DFT results

| compound | system | method | remark | result |
|---|---|---|---|---|
| wurtzite AlN | (Si_Al–V_Al) defect complex, charge 0, spin 1, about C1 symmetry, nucleus: Al with 4 N at 1.86 to 1.92 Å, 5.03 Å from the atom with the most spin | hybrid DFT (HSE06) | - | quadrupole coupling constant CQ(²⁷Al) -3.77 MHz; quadrupolar asymmetry parameter ηQ 0.06; spin density integrated over the atom's Voronoi cell 0.000 electrons; integrated s spin density inside the atomic PAW sphere -0.003 electrons; p-orbital spin population in the atom's PAW sphere -0.005 electrons; atomic d spin population ρd (PAW sphere) 0.004 electrons |
| α-Al2O3 | (C_O–Ca_Al) defect complex, charge 0, spin 1/2, about C1 symmetry, nucleus: Al with 6 O at 1.84 to 2.02 Å, 2.56 Å from the atom with the most spin | DD-PBE0 on HSE06 geometries | this charge is never the stable one | quadrupole coupling constant CQ(²⁷Al) 2.01 MHz; spin density integrated over the atom's Voronoi cell 0.005 electrons |